gaseous GeH2(NMe2)2⁺, doublet, cation of: bis(dimethylamino)germane
functional: ωB97X-D3(BJ)
lowest Hirshfeld group spin population among the N(CH3)2 ligands: -0.01
maximum spin population on an individual dimethylamide ligand from Hirshfeld analysis: 0.95